Simulation summary

crystal & space group & case & theory & energy in BEEF-vdW above the mixture of its competing phases [meV per atom] \\
\hline
PSe$_2$Ti$_2$ & P$\bar{3}$m1 & compare: mixture & BEEF-vdW against the same mixture relaxed again & 11 \\
NiGa2 & I4/mmm & compare: mixture & BEEF-vdW against the same mixture relaxed again & 13 \\